{"formula": "unsupported (010) nanosheet comprising 6 cationic layers of orthorhombic Pbcn-ZrO2", "case": "indices based on a 5.0 × 5.6 × 5.2 Å unit cell, bare surfaces", "xc": "r²SCAN+rVV10", "remark": "not checked against measurements", "E_rel of the parent crystal (reference: bulk monoclinic P21/c) [meV per cation]": 142.5}
{"formula": "antipolar Pbca Hf0.5Zr0.5O2 (210) slab in vacuum (3 cation layers)", "case": "indices based on a 10.0 × 5.2 × 5.1 Å unit cell, layered Hf/Zr ordering, bare surfaces", "xc": "r²SCAN on r²SCAN+rVV10 geometries", "remark": "not checked against measurements", "E_rel of the parent crystal (reference: bulk monoclinic P21/c) [meV per cation]": 41.3}
{"formula": "a free-standing (110) film of 8 cation layers cut from tetragonal (P42/nmc) HfO2", "case": "indexed on a 3.6 × 3.6 × 5.2 Å cell, with 2 H2O taken up on each face per 26 Å² cell", "xc": "one-shot HSE06 on r²SCAN+rVV10 orbitals and geometries", "remark": "not checked against measurements", "E_rel of the parent crystal (reference: bulk monoclinic P21/c) [meV per cation]": 155.5}